Relaxed structures from a DFT study of these cases:
- Sc in place of one Ni atom in the top plane of the ferromagnetic Ni(111) surface
- Sc in place of one Ni atom 2.0 Å below the ferromagnetic Ni(111) surface
- Sc in place of one Ni atom 4.0 Å below the ferromagnetic Ni(111) surface

They can include metastable forms, forms that only their symmetry keeps from distorting, and reference structures, such as a clean host or a free molecule. Many lattices were held, and may come from another functional. Learned potentials proposed many of the starting structures, and made any amorphous part.

A slab (53 Ni and 1 Sc atoms, net moment 29.3 μB), relaxed in rev-vdW-DF2 with the first 18 atoms held:
54
Lattice="7.4071 0 0 -3.7035 6.4147 0 0 0 23.6" pbc="T T F"
Ni 0 1.425 5.5
Ni 2.469 1.425 5.5
Ni 4.938 1.425 5.5
Ni -1.234 3.564 5.5
Ni 1.234 3.564 5.5
Ni 3.703 3.564 5.5
Ni -2.469 5.702 5.5
Ni 0 5.702 5.5
Ni 2.469 5.702 5.5
Ni 1.234 0.713 7.516
Ni 3.704 0.713 7.516
Ni 6.172 0.713 7.516
Ni 0 2.851 7.516
Ni 2.469 2.851 7.516
Ni 4.938 2.851 7.516
Ni -1.234 4.989 7.516
Ni 1.234 4.989 7.516
Ni 3.704 4.989 7.516
Ni 0 0.002 9.531
Ni 2.469 0 9.527
Ni 4.937 0.002 9.531
Ni -1.235 2.139 9.539
Ni 1.233 2.137 9.531
Ni 3.705 2.137 9.53
Ni -2.467 4.276 9.531
Ni -0.002 4.276 9.53
Ni 2.469 4.276 9.527
Ni 2.469 1.424 11.543
Ni 1.231 3.563 11.534
Ni 3.706 3.562 11.534
Ni -2.467 5.703 11.543
Ni -0.002 5.703 11.543
Ni 2.469 5.705 11.534
Ni -0.003 1.428 11.561
Ni 4.94 1.428 11.561
Ni -1.235 3.561 11.561
Ni 2.469 2.861 13.534
Ni 1.242 4.986 13.534
Ni 3.695 4.986 13.534
Ni 1.229 0.717 13.565
Ni 3.708 0.717 13.565
Ni 6.172 0.727 13.599
Ni -0.012 2.845 13.6
Ni 4.949 2.845 13.599
Ni -1.235 4.984 13.565
Ni 1.266 2.133 15.544
Ni 3.67 2.133 15.543
Ni -2.481 4.311 15.543
Ni 0.009 4.311 15.543
Ni 2.468 4.278 15.539
Ni -3.683 6.392 15.543
Ni 1.211 6.392 15.543
Ni 2.468 0.002 15.57
Sc -1.236 2.14 16.124

A slab (53 Ni and 1 Sc atoms, net moment 29.1 μB), relaxed in rev-vdW-DF2 with the first 18 atoms held:
54
Lattice="7.4071 0 0 -3.7035 6.4147 0 0 0 23.6" pbc="T T F"
Ni 0 1.425 5.5
Ni 2.469 1.425 5.5
Ni 4.938 1.425 5.5
Ni -1.234 3.564 5.5
Ni 1.234 3.564 5.5
Ni 3.703 3.564 5.5
Ni -2.469 5.702 5.5
Ni 0 5.702 5.5
Ni 2.469 5.702 5.5
Ni 1.234 0.713 7.516
Ni 3.704 0.713 7.516
Ni 6.172 0.713 7.516
Ni 0 2.851 7.516
Ni 2.469 2.851 7.516
Ni 4.938 2.851 7.516
Ni -1.234 4.989 7.516
Ni 1.234 4.989 7.516
Ni 3.704 4.989 7.516
Ni -1.235 2.141 9.532
Ni 1.242 2.143 9.518
Ni 3.695 2.143 9.518
Ni -2.468 4.277 9.541
Ni -0.002 4.277 9.541
Ni 2.468 4.267 9.518
Ni -3.702 6.414 9.532
Ni -1.235 6.413 9.541
Ni 1.232 6.414 9.532
Ni 0.018 1.437 11.522
Ni 4.917 1.437 11.522
Ni 2.468 5.68 11.522
Ni 2.468 1.428 11.555
Ni -1.236 3.555 11.573
Ni 1.235 3.563 11.555
Ni 3.701 3.563 11.555
Ni -2.478 5.707 11.572
Ni 0.007 5.707 11.573
Ni 1.264 0.712 13.59
Ni 3.67 0.712 13.59
Ni 0.012 2.88 13.59
Ni 2.467 2.852 13.583
Ni 4.922 2.88 13.59
Ni -1.236 4.99 13.589
Ni 1.215 4.964 13.59
Ni 3.719 4.964 13.59
Sc 6.171 0.714 13.691
Ni 2.468 0 15.591
Ni 1.213 2.127 15.574
Ni 3.722 2.128 15.574
Ni -2.469 4.278 15.591
Ni -0.002 4.278 15.591
Ni 2.468 4.3 15.574
Ni -1.236 2.18 15.738
Ni -3.67 6.395 15.739
Ni 1.197 6.395 15.738

A slab (53 Ni and 1 Sc atoms, net moment 29.1 μB), relaxed in rev-vdW-DF2 with the first 18 atoms held:
54
Lattice="7.4071 0 0 -3.7035 6.4147 0 0 0 23.6" pbc="T T F"
Ni 0 1.425 5.5
Ni 2.469 1.425 5.5
Ni 4.938 1.425 5.5
Ni -1.234 3.564 5.5
Ni 1.234 3.564 5.5
Ni 3.703 3.564 5.5
Ni -2.469 5.702 5.5
Ni 0 5.702 5.5
Ni 2.469 5.702 5.5
Ni 1.234 0.713 7.516
Ni 3.704 0.713 7.516
Ni 6.172 0.713 7.516
Ni 0 2.851 7.516
Ni 2.469 2.851 7.516
Ni 4.938 2.851 7.516
Ni -1.234 4.989 7.516
Ni 1.234 4.989 7.516
Ni 3.704 4.989 7.516
Ni 1.234 2.14 9.546
Ni -1.212 2.153 9.506
Ni 3.679 2.153 9.506
Ni 0 4.276 9.546
Ni 2.467 4.276 9.546
Ni 1.234 6.388 9.506
Ni 2.475 0.004 9.563
Ni 7.4 0.004 9.563
Ni 4.937 4.269 9.563
Ni 0.034 1.423 11.593
Ni 2.431 1.423 11.593
Sc 4.936 1.426 11.614
Ni -1.222 3.597 11.593
Ni 1.232 3.565 11.581
Ni 3.686 3.598 11.593
Ni -2.471 5.703 11.598
Ni -0.023 5.673 11.593
Ni 2.488 5.673 11.593
Ni 1.232 0.706 13.643
Ni -0.012 2.847 13.607
Ni 2.475 2.847 13.607
Ni -1.244 4.994 13.643
Ni 1.232 5 13.607
Ni 3.707 4.994 13.643
Ni 3.669 0.696 13.702
Ni 6.202 0.695 13.702
Ni 4.935 2.888 13.701
Ni 1.232 2.142 15.616
Ni -0.001 4.276 15.616
Ni 2.464 4.276 15.616
Ni -1.231 2.144 15.655
Ni 3.694 2.143 15.655
Ni -2.472 4.296 15.688
Ni -3.691 6.407 15.688
Ni -1.254 6.407 15.688
Ni 1.231 6.408 15.655
